Computed values

Calculations on the reaction BH* → B* + H* (decomposition of an adsorbed fragment; the group's H moves to a surface Si atom that is bonded to its site) bridging neighbouring atoms of two dimers in one row (Si and Si) on clean Si(001)-(2×1) apart from the reaction site (2.36 nm² cell) with r2SCAN+rVV10 (remark: a state with two lone dangling bonds may have a lower, spin-polarized form; its electronic state is in doubt; the surface rearranged as it relaxed) yield a length of the new H-Si bond in the product of 1.49 Å.